DFT results

Q: What does r²SCAN ΔSCF on r²SCAN+rVV10 geometries give for a surface O atom (bonded to 2 Hf, and to W of the adsorbate; 0.2 Å below the adsorbate-free surface's top heavy atom) beside reacted WF6 (split into F5H2NW (with NH2 from the slab, on Hf and O) and F (on Hf)) on aminated m-HfO<sub>2</sub>(001) with 3.8 bridging NH<sub>2</sub>/nm² and 3.8 bridging OH/nm² (coverage 0.95 × 10¹⁴ cm⁻²) (remark: its lab check passed, but had no case like this; the surface is metastable, as it has a lower form; other products may be lower)?
A: The O 1s binding energy (referenced to the vacuum level of the adsorbate-free surface, calibrated to one measured line) is 535.16 eV, the ΔBE(O 1s) vs. the substrate peak is 0.45 eV, the initial-state component of the O 1s binding energy shift with respect to the substrate line is 0.33 eV and the final-state component of the O 1s CLS (referenced to the substrate line) is 0.12 eV.

Task: estimate the r²SCAN ΔSCF on r²SCAN+rVV10 geometries result for a surface O atom (bonded to 2 Ti, and to Hf of the adsorbate; 1.1 Å below the adsorbate-free surface's top heavy atom) beside intact adsorbed Hf(OMe)4 on TiO<sub>2</sub>(001) (anatase, hydroxylated, terminal OH at 4.7 nm⁻²) (coverage 0.78 × 10¹⁴ cm⁻²) (remark: its lab check passed, but had no case like this; the real surface's full reconstruction is left out).
Answer: O 1s binding energy (referenced to the vacuum level of the adsorbate-free surface, calibrated to one measured line) 536.31 eV, ΔBE(O 1s) vs. the substrate peak 0.65 eV, initial-state component of the O 1s binding energy shift with respect to the substrate line 0.23 eV and final-state component of the O 1s CLS (referenced to the substrate line) 0.42 eV

Task: estimate the PBEsol ΔSCF on r²SCAN+rVV10 geometries result for an O atom (in O2; bonded to O, and to C of the surface) of reacted O2 (turned into CH3O2 (with CH3 from the slab, on Si)) on amorphous SiO<sub>2</sub> bearing 2.1 trimethylsiloxy (OSiMe3) groups and 2.1 OH per nm² (coverage 0.69 × 10¹⁴ cm⁻²) (remark: its lab check passed, but had no case like this; one small patch, and a learned potential made the glass; the surface is metastable, as it has a lower form; other products may be lower; less sure, as electrons probably drifted into a level that the hole pulls down).
Answer: O 1s binding energy (referenced to the vacuum level of the adsorbate-free surface, calibrated to one measured line) 538.56 eV and ΔBE(O 1s) vs. the substrate peak 1.02 eV

Task: estimate the r²SCAN ΔSCF on r²SCAN+rVV10 geometries result for a surface O atom (bonded to 2 Ga, and to Ge of the adsorbate; level with the adsorbate-free surface's top heavy atom) beside reacted GeH4 (split into GeH3 (on O) and H (on Ga)) on β-Ga<sub>2</sub>O<sub>3</sub> (010) surface without adsorbates (coverage 0.73 × 10¹⁴ cm⁻²) (remark: its lab check passed, but had no case like this; the surface is metastable, as it has a lower form; other products may be lower).
Answer: O 1s binding energy (referenced to the vacuum level of the adsorbate-free surface, calibrated to one measured line) 537.07 eV, ΔBE(O 1s) vs. the substrate peak 0.73 eV, initial-state component of the O 1s binding energy shift with respect to the substrate line 0.60 eV and final-state component of the O 1s CLS (referenced to the substrate line) 0.13 eV

Q: What does HSE06 ΔSCF on r²SCAN+rVV10 geometries give for a surface O atom (bonded to Si, and to Zr of the adsorbate; accepting 2 H bonds from N; 0.2 Å above the adsorbate-free surface's top heavy atom) beside reacted ZrCp(NMe2)3 (turned into C11H24N3Zr (with H from the slab, on O)) on β-Si3N4(0001) with 6.0 OH and 6.0 NH per nm² (coverage 0.67 per nm²) (remark: its lab check passed, but had no case like this; the surface is metastable, as it has a lower form; other products may be lower)?
A: The O 1s binding energy (referenced to the vacuum level of the adsorbate-free surface, calibrated to one measured line) is 535.66 eV.

Q: What does HSE06 ΔSCF on r²SCAN+rVV10 geometries give for a surface O atom (bonded to Zn, and to Si of the adsorbate; accepting an H bond from O; 0.6 Å above the adsorbate-free surface's top heavy atom) beside reacted trisilylamine (split into H8NSi3 (on O and Zn) and H (on Zn)) on hydroxylated (0001) slab of wurtzite ZnO (bridging OH: 5.6 nm⁻²) (coverage 0.92 × 10¹⁴ cm⁻²) (remark: its lab check passed, but had no case like this; the slab has an unscreened polarization field; the slab's own field lowers the top's lines by roughly 0.2 eV against the substrate's; other products may be lower)?
A: The O 1s binding energy (referenced to the vacuum level of the adsorbate-free surface, calibrated to one measured line) is 533.72 eV and the ΔBE(O 1s) vs. the substrate peak is 0.60 eV.

Task: estimate the PBEsol ΔSCF on r²SCAN+rVV10 geometries result for an O atom (in C11H10Co2O5; bonded to C, and to 2 W of the surface) of the adsorbed product of the step CCTBA → CO* + C11H10Co2O5* (CCTBA dissociates at its Co-C bond) on pristine W(110) (coverage 0.88 × 10¹⁴ cm⁻²) (remark: its lab check passed, but had no case like this; the product may have lower forms).
Answer: O 1s core-level binding energy relative to E<sub>F</sub> (calibrated against one experimental peak) 531.63 eV

Q: What does PBEsol ΔSCF on r²SCAN+rVV10 geometries give for an O atom (bonded to C) of intact adsorbed CO on bare amorphous Al<sub>2</sub>O<sub>3</sub> substrate (coverage 0.90 × 10¹⁴ cm⁻²) (remark: one small patch, and a learned potential made the glass; less sure, as electrons probably drifted into a level that the hole pulls down)?
A: The O 1s binding energy (referenced to the vacuum level of the adsorbate-free surface, calibrated to one measured line) is 541.41 eV and the ΔBE(O 1s) vs. the substrate peak is 4.52 eV.